DFT results

At the Boltzmann equation in the hybrid HSE06 level, Mg₆SeS₅ (C2/m, No. 12) shows a max-to-min anisotropy ratio of the phonon thermal conductivity at 300 K from HSE06 BTE calculations of 1.16, a HSE06 lattice thermal conductivity along the least conductive direction at 300 K of 5.50 W/m-K, an average phonon linewidth as a percentage of frequency at 300 K from a BTE calculation at the HSE06 level of 1.96 % and an average lattice thermal conductivity at 300 K from the Boltzmann transport equation (HSE06) of 5.83 W/m-K.